DFT results

At the PBEsol on HSE06 geometries level, Y on Al's site next to a vacancy of Al in wurtzite AlN (P63mc) (charge 0, spin 3/2, about Cs symmetry, nucleus: Al with 4 N at 1.82 to 1.89 Å, 3.19 Å from the atom with the most spin, mean of 2 alike) shows an aluminum-27 nuclear quadrupole coupling eQV_zz/h of 4.42 MHz and a Voronoi spin population of the atom of 0.003 electrons.

According to hybrid DFT (HSE06), Ca on Al's site next to N on O's site in alpha-Al2O3 (R-3c) (charge +1, spin 1/2, about C1 symmetry, nucleus: Al with 4 O at 1.75 to 2.13 Å and 1 N at 1.88 Å, 1.88 Å from the atom with the most spin) (remark: this charge is never the stable one) has an aluminum-27 nuclear quadrupole coupling eQV_zz/h of 8.79 MHz, an asymmetry parameter η of 0.80, a Voronoi spin population of the atom of -0.002 electrons, a s-projected spin magnetization within the atom's PAW sphere of -0.001 electrons and an atomic d spin population ρ_d (PAW sphere) of 0.001 electrons.